Computed values

[r2SCAN+rVV10] cubic VN (100) on tetragonal ThOS (001) (remark: this method failed a lab check: work of separation): interfacial work of separation = 0.808 J m⁻²
[r2SCAN+rVV10] orthorhombic ZrO₂ (210) on hexagonal GaN (112̄0): interfacial work of separation = 1.59 J m⁻², minimum atom–atom distance between film and substrate = 1.91 Å, interface dipole barrier = -0.517 eV
[r2SCAN+rVV10] P63/mcm Nb5N6(0001) on Cmce Ga(100): interfacial work of separation = 2.01 J m⁻², minimum atom–atom distance between film and substrate = 2.63 Å, work function of Nb₅N₆ minus that of Ga = -0.913 eV
[r2SCAN+rVV10] rhombohedral ZnTiO₃ (101̄4) on cubic CdS (110): interfacial work of separation = 0.648 J m⁻², minimum atom–atom distance between film and substrate = 2.22 Å, interface dipole barrier = 0.250 eV
[r2SCAN+rVV10] R-3m SmSI(0001) on R-3c Al2O3(01-12), fit 2: interfacial work of separation = 0.257 J m⁻², minimum atom–atom distance between film and substrate = 3.19 Å, interface dipole barrier = -0.126 eV
[r2SCAN+rVV10 with HSE06 band edges] 2D heterostructure In2Se3-oct/PbI₂: conduction band offset Ec(In₂Se₃-oct) − Ec(PbI₂) = -1.10 eV
[r2SCAN+rVV10] cubic MgSe₂ (100) on cubic Ge (100): interfacial work of separation = 0.911 J m⁻², minimum atom–atom distance between film and substrate = 2.33 Å, interface dipole barrier = 0.577 eV
[r²SCAN] Cd₃Te₂S in P3m1, #156: modulus of rigidity = 15 GPa, E-modulus = 40 GPa
[r2SCAN+rVV10 with HSE06 band edges] 2D heterostructure LaOI/CdI₂: conduction band offset Ec(LaOI) − Ec(CdI₂) = 1.06 eV
[r2SCAN+rVV10] I41/amd ThSiO4(100) on Pmn21 Cu3AsS4(010): interfacial work of separation = 0.916 J m⁻², minimum atom–atom distance between film and substrate = 2.03 Å, interface dipole barrier = -0.329 eV
[r2SCAN+rVV10] cubic PbS (110) on orthorhombic GeS (100), lattice match 3: interfacial work of separation = 0.402 J m⁻², minimum atom–atom distance between film and substrate = 3.29 Å, interface dipole barrier = 0.137 eV
[r2SCAN+rVV10] tetragonal WO₃ (001) on trigonal SrMg₂As₂ (0001): interfacial work of separation = 0.705 J m⁻², minimum atom–atom distance between film and substrate = 1.94 Å, interface dipole barrier = 1.68 eV